Computed values

Task: estimate the DFT-PBEsol result for VInBa₂O₆ [Fm3̄m].
Answer: CBM effective mass 2.03 m0

Q: What does MS2 give for β-lithium antimonide (+0.8% equibiaxial strain in (001))?
A: The CBM effective mass is 0.36 m0.

Task: estimate the DFT-r2SCAN result for NaNCO [R3m] (+1.5% biaxial strain parallel to (0001), zero out-of-plane strain).
Answer: CBM effective mass 0.64 m0

Q: What does WC give for cesium auride [Pm3̄m] (+1.2% equibiaxial strain in (110)) (remark: doubtful)?
A: The CBM effective mass is 0.21 m0.

Q: What does DFT-PBEsol give for Sr₄H₄Br₃Cl [I4mm]?
A: The CBM effective mass is 0.51 m0.

Task: estimate the DFT-PBEsol result for rock-salt SrSe [Fm-3m] (+1.5% uniaxial strain along [001]) (remark: doubtful).
Answer: CBM effective mass 0.38 m0

Q: What does DFT-PBEsol give for wurtzite zinc(II) oxide [P6₃mc] (+0.75% equibiaxial strain in (0001))?
A: The CBM effective mass is 0.14 m0.
Experiment gives unstrained ZnO (wurtzite, P63mc) an electron mass of 0.27 m_e.

Q: What does DFT-PBE give for wurtzite cadmium selenide [P6₃mc] (under an applied pressure of 4 GPa)?
A: The CBM effective mass is 0.07 m0.
In experiments on CdSe (P63mc) at ambient pressure, the electron mass is 0.13 m_e (mean value).

Q: What does DFT (LDA) give for SnGeSi₄ [I4̄m2] (remark: doubtful: the gap is so narrow that the bands may be inverted)?
A: The CBM effective mass is 0.26 m0.

Task: estimate the DFT-PBE result for CdZn2S2Te [P3m1] (remark: doubtful: the gap is so narrow that the bands may be inverted).
Answer: CBM effective mass 0.09 m0

Q: What does PBE+D4 give for Rb3NaBr4 [Pm-3m]?
A: The CBM effective mass is 0.40 m0.

Task: estimate the DFT-r2SCAN result for ScBO3 [R-3c] (on the lattice of LuBO3).
Answer: CBM effective mass 1.80 m0